Simulation summary

Within optB88-vdW, a sheet of NbWS2Se2 (space group Cm) (1 layer) is found to have a density of states within about 0.2 eV of the Fermi energy of 0.531 states/eV per atom.
Within DFT-PBEsol, the (110) face of TiVSi₄ (space group F222) (6.1-Å-thick slab) is found to have a density of states within about 0.2 eV of the Fermi energy of 0.862 states/eV per atom.
The (101̄0) face of In₃AsSb₂ (space group P3̄m1) (3.5-Å-thick slab) was studied in DFT-r2SCAN (remark: doubtful), where its density of states within about 0.2 eV of the Fermi energy equals 0.380 states/eV per atom.
The (010) face of W₃GeSi₅ (space group Fmm2) (20.5-Å-thick slab) was studied in optB88-vdW, where its density of states within about 0.2 eV of the Fermi energy equals 0.374 states/eV per atom.